First-principles data

amorphous InGaZnO4 of low density (5.24 g/cm³), H atom (neighbours Zn at 1.68 Å (which has 3 O), Zn at 1.74 Å (4 O); nearest O at 2.38 and 2.44 Å) with the most spin in its sphere at an O vacancy holding two H (charge +1; as two H on metals; the missing O was bonded to 2 In and 2 Zn; nearest metals In at 2.0 Å, In at 2.2 Å, Zn at 2.2 Å, Zn at 2.3 Å and Ga at 3.4 Å) by LAK on r²SCAN geometries (remark: a learned potential made the glass; this form is never the stable one in HSE06) → isotropic ¹H hyperfine coupling 607 MHz, principal ¹H hyperfine value (smallest in size) 606 MHz, principal ¹H hyperfine value (middle in size) 607 MHz, principal ¹H hyperfine value (largest in size) 610 MHz